DFT results

Within rVV10, trigonal ordered SnS<sub>1.5</sub>Se<sub>0.5</sub> in P-3m1, #164 is found to have a cell volume per atom of 24 Å3/atom.
tetragonal FrNa<sub>2</sub>AsS<sub>4</sub> in I-42m, #121 (under biaxial strain of +0.75% in the (100) plane) was studied in r2SCAN, where its ΔE vs. the undeformed cell equals 0.376 meV/atom and its direction-averaged in-plane stress σ<sub>ip</sub> (positive for tension) equals 0.272 GPa.
Within r2SCAN, monoclinic In<sub>2</sub>Hf<sub>2</sub>O<sub>7</sub> in C2/m, #12 is found to have a formation energy from the elements of -2.7 eV/atom.
hexagonal K<sub>2</sub>HfH<sub>6</sub> in P-62m, #189 (under biaxial strain of +1% in the (0001) plane) was studied in TM, where its ΔE vs. the undeformed cell equals 0.620 meV/atom and its direction-averaged in-plane stress σ<sub>ip</sub> (positive for tension) equals 0.886 GPa.